* rubidium potassium indium arsenide (RbK₂InAs₂) [Ibam, orthorhombic], temperature: 300: r2SCAN+rVV10 lattice thermal conductivity in its best direction at 300 K by the Boltzmann equation in r2SCAN 0.70 W/(m K), mean lattice thermal conductivity with one isotope of each element at 300 K by the Boltzmann equation in r2SCAN 0.66 W/(m K), share of the heat-carrying phonons' scattering that is by four-phonon collisions at 300 K by the Boltzmann equation in r2SCAN 17.0 %, free path beyond which half of the heat is carried at 300 K by the Boltzmann equation in r2SCAN 6.3 nm, lattice thermal conductivity along a at 300 K by the Boltzmann equation in r2SCAN 0.69 W/(m K), lattice thermal conductivity along b at 300 K by the Boltzmann equation in r2SCAN 0.60 W/(m K)
* WB₆O₁₂ [R3̄, rhombohedral], temperature: 300: DFT-r2SCAN lattice thermal conductivity in its best direction at 300 K by the Boltzmann equation in r2SCAN 3.52 W/(m K), mean lattice thermal conductivity with one isotope of each element at 300 K by the Boltzmann equation in r2SCAN 2.12 W/(m K), share of the heat-carrying phonons' scattering that is by four-phonon collisions at 300 K by the Boltzmann equation in r2SCAN 24.8 %, free path beyond which half of the heat is carried at 300 K by the Boltzmann equation in r2SCAN 2.7 nm, lattice thermal conductivity along a at 300 K by the Boltzmann equation in r2SCAN 1.35 W/(m K), lattice thermal conductivity along b at 300 K by the Boltzmann equation in r2SCAN 1.35 W/(m K)
* spinel MgCo₂O₄, temperature: 300: DFT-r2SCAN lattice thermal conductivity in its best direction at 300 K by the Boltzmann equation in r2SCAN 64.18 W/(m K), mean lattice thermal conductivity with one isotope of each element at 300 K by the Boltzmann equation in r2SCAN 64.94 W/(m K), share of the heat-carrying phonons' scattering that is by four-phonon collisions at 300 K by the Boltzmann equation in r2SCAN 2.1 %, free path beyond which half of the heat is carried at 300 K by the Boltzmann equation in r2SCAN 196.6 nm, lattice thermal conductivity along a at 300 K by the Boltzmann equation in r2SCAN 64.18 W/(m K), lattice thermal conductivity along b at 300 K by the Boltzmann equation in r2SCAN 64.18 W/(m K)
* CuAuGaAlTe₄ [I4̄, tetragonal], temperature: 300: DFT-r2SCAN lattice thermal conductivity in its best direction at 300 K by the Boltzmann equation in r2SCAN 1.51 W/(m K), mean lattice thermal conductivity with one isotope of each element at 300 K by the Boltzmann equation in r2SCAN 1.41 W/(m K), share of the heat-carrying phonons' scattering that is by four-phonon collisions at 300 K by the Boltzmann equation in r2SCAN 26.5 %, free path beyond which half of the heat is carried at 300 K by the Boltzmann equation in r2SCAN 32.1 nm, lattice thermal conductivity along a at 300 K by the Boltzmann equation in r2SCAN 1.51 W/(m K), lattice thermal conductivity along b at 300 K by the Boltzmann equation in r2SCAN 1.51 W/(m K)